First-principles data

r2SCAN meta-GGA gives the recoil ejection of MoCl from the surface of initially bare Mo(100), then modified (added Cl: 2.5 per nm²) (kick along the outward normal to the group MoCl as a whole with ligands that it shared with its neighbours, which has 9 Mo-Mo and 1 Cl-Mo bonds to the surface and whose Mo lies 2.12 Å below the highest atom, 0.79 nm² cell at 0 K) a mean length of its Mo–Mo bonds with the surface prior to the kick of 2.95 Å, a d(Cl–Mo) for the bond to the surface before the kick of 2.50 Å, a Mo–Cl distance inside the group before the recoil kick of 2.50 Å, a net Bader charge on the group before the kick of -0.39 e, a Bader charge on the kicked Mo atom before the kick of 0.22 e and a mean Bader charge on the bonded Mo neighbors before the kick of 0.05 e.